Computed values

BaCaBeSb2 [Cmc21], at 2 GPa by r²SCAN+SOC → computed band gap 0.18 eV